DFT results

According to DFT-HSE06, a (110)-oriented surface of Hf₃FeRh₂ [P4/mmm] (d_slab = 8.8 Å) (remark: doubtful) has a WF of 4.09 eV. At the HISS level, La4SnPbO10 [P2/m] shows a hole effective mass (harmonic mean over directions) of 1.666 m0, a modulus of rigidity (Hill average) of 72.16 GPa, a VRH Young's modulus of 189.1 GPa, a maximum zone-centre phonon frequency ω_max of the modelled cell of 613.5 cm⁻¹, an E_mix (ref. La₂SnO₅ and La₂PbO₅, both Pbam) of 1.682 meV per atom and an isotropic Poisson ratio (VRH) of 0.310. At the DFT-PBEsol level, a neutral vacancy on the Ta sublattice (VTa) (site 2 of 3) in Ta₃Cr₅N₄ [P4mm] (vs. pure elements, 48 atoms/cell) (remark: doubtful) shows a ΔE_f of 3.59 eV. At the SevenNet-0 (machine-learned potential) level, the (100) surface of YPd2Si2 [I4/mmm] (8.2 Å film) shows a surface energy of 1.16 J m-2. At the DFT-PBEsol level, ordered FeGa₀.₂₅Al₀.₇₅ [Pmmm] shows a net spin moment of 0.34 Bohr magnetons per atom. At the DFT-HSE06 level, Na₃TeH [Pm3̄m] shows a longitudinal sound speed in the polycrystalline material of 4.065 km s⁻¹, a S-wave velocity of the polycrystalline material of 2.492 km s⁻¹ and a Debye temperature derived from elastic moduli of 296.2 K. According to DFT-HSE06, a neutral vacancy on the Hf sublattice (VHf) (site 2 of 2) in Hf₃Rh₂NiInAl₂ [Cm] (27-atom host supercell) has a mean density of states in a window of roughly ±0.4 eV centred on E_F of 0.463 states/eV per atom. At the HSEsol level, MnP-type iron monoarsenide [Pnma] (remark: not the ground state) shows a mean density of states in a window of roughly ±0.2 eV centred on E_F of 0.353 states/eV per atom, a spin polarisation of the electronic states near the Fermi level of -10.71 % and a maximum spin magnetic moment on a single atom of 2.223 μ_B. As measured, it has an ordered moment of 0.51 μB (MnP type, for Fe, double-helix order). At the DFT-HSE06 level, Zr₂CoNiPd₂Ge₃ [Amm2] (remark: doubtful: the cell and its end members may not have kept one structure) shows an E_mix (ref. Zr₂CoPd₃Ge₃ and Zr₂CoNi₃Ge₃, both Amm2) of 14.69 meV per atom. At the DFT-r2SCAN level, a (110)-oriented surface of ordered Hf₀.₅Ti₁.₅Pd [P4mm] (d_slab = 6.6 Å) shows a WF of 3.99 eV. According to DFT-r2SCAN, RuNi₃Cu₂ [P3m1] has a mean density of states in a window of roughly ±0.2 eV centred on E_F of 0.956 states/eV per atom, a spin polarisation of the electronic states near the Fermi level of -39.05 % and a maximum spin magnetic moment on a single atom of 0.825 μ_B. According to r²SCAN+D3(BJ), Ir substituting for Zn in ZnMoO4 [P2/c] (1 in 4) has a calculated largest energy gap near the Fermi level of 1.005 eV and a calculated E_LUMO − E_HOMO of 0.000 eV. In experiments on undoped ZnMoO4 (wolframite, P2/c), the band gap is 3.22 eV.